First-principles data

We ran GGA-PBEsol on the band of the rock of AsH2 bonded to Ge (one mode per cell) at the reacting site after the step AsH3(g) → AsH2* + H* (at neighbouring atoms of two dimers in one row (bare Ge and bare Ge)) on clean, 2×1-reconstructed (001) face of silicon (slab model with a cell area of 2.4 nm²) (remark: the product may have lower forms) and found that its harmonic wavenumber is 592 cm-1. When the band of the Si-O stretch of O bonded to Hf and Si (mixed with the symmetric Hf-O stretch of O bonded to Hf and Si; motion of the slab's own bonds; the higher in wavenumber of 2 such; one mode per cell) at the reacting site before the step O-H* + (O)2HfCl2* → (O)3HfCl* + HCl (earlier: HfCl4 binds at O-H and loses Cl as HCl, then the grafted group loses Cl as HCl to another O-H) on amorphous SiO$_2$ with a surface OH density of 4.1 nm⁻² (slab model with a cell area of 1.5 nm²) is calculated with GGA-PBEsol (remark: such values missed their lab check in r2SCAN+rVV10; one small patch, and a learned potential made the glass), the harmonic wavenumber is 1091 cm-1.